Calculated properties

At the HSE06 level, a (10$\bar{1}$) slab of monoclinic Bi$_{3}$AsSe$_{3}$ (space group P2$_{1}$/m, #11) (half a layer of Bi termination above Se, half a layer of As, half a layer of Bi and Bi, from the bulk band edges) shows an ionization energy of 4.4 eV. According to r²SCAN, a (10$\bar{1}$0) slab of trigonal CaIr$_{2}$P$_{2}$ (space group P3$_{2}$21, #154) (half a layer of P termination above P and Ir, from the bulk band edges) has an ionization energy of 5.0 eV. As measured, Bi2Te3 (R-3m) has an ionisation energy of 5.3 eV (photoemission threshold). According to HSE06, the (01-111) surface of rhombohedral Bi2Te3 (space group R-3m) (ending in Te (out of BiTe) over Bi (out of BiTe) and Te, from the bulk band edges) has an ionization energy of 5.1 eV. At the r2SCAN+rVV10 level, a (101) slab of cotunnite-type PbBr$_{2}$ (Br termination above Pb, from the bulk band edges) shows an ionization energy of 7.1 eV. At the HSE06 level, a (210) slab of cubic Zn$_{3}$BeTe$_{4}$ (space group P$\bar{4}$3m, #215) (Be (out of ZnBe) termination above Te, half a layer of Zn and Te, from the bulk band edges) shows an ionization energy of 5.4 eV. According to HSE06, a (110) slab of orthorhombic Ti$_{3}$Sn$_{7}$O$_{20}$ (space group Cmmm, #65) (5 O termination above TiSn$_{4}$, from the bulk band edges) has an ionization energy of 9.1 eV. According to HSE06, a (101) slab of tetragonal Ti$_{2}$Pd$_{2}$InBi (space group I$\bar{4}$2d, #122) (half a layer of Pd termination above TiBi, Pd and TiIn, from the bulk band edges) has an ionization energy of 4.3 eV. At the HSE06 level, a (01$\bar{1}$2) slab of dolomite-type MgSn(BO$_{3}$)$_{2}$ (half a layer of B$_{2}$O$_{2}$ termination above 2 O, from the bulk band edges) shows an ionization energy of 9.5 eV. According to HSE06, a (221) slab of orthorhombic LaMgB$_{3}$O$_{7}$ (space group Cmme, #67) (half a layer of O termination above B, from the bulk band edges) has an ionization energy of 8.1 eV. According to r²SCAN, the (01-1) surface of gamma-CuMoO4 (space group P-1) (ending in 3 O over O, from the bulk band edges) has an ionization energy of 6.2 eV. According to HSE06, the (101) surface of Al2SeO6 (space group Pnnm) (ending in O over AlO, from the bulk band edges) has an ionization energy of 8.8 eV. At the HSE06 level, the (111) surface of Ag2CuVTe4 (space group P-42m) (ending in Ag2Cu over 3 Te, from the bulk band edges) shows an ionization energy of 6.0 eV. At the r²SCAN level, a (101) slab of tetragonal TiSn$_{2}$O$_{6}$ (space group P4$_{2}$/mnm, #136) (half a layer of Ti termination above O, from the bulk band edges) shows an ionization energy of 7.5 eV. According to HSE06, a (100) slab of tetragonal Sr$_{4}$BiPO (space group I4mm, #107) (Sr$_{4}$BiPO termination above Sr$_{4}$BiPO, from the bulk band edges) has an ionization energy of 3.5 eV. At the HSE06 level, a (211) slab of cubic Ir$_{3}$Si$_{7}$ (space group Im$\bar{3}$m, #229) (4 Si termination above 2 Si, from the bulk band edges) shows an ionization energy of 5.1 eV. At the r²SCAN level, the (11-1) surface of Al2Si2O7 (space group C2/c) (ending in 2 O over AlO, from the bulk band edges) shows an ionization energy of 8.4 eV.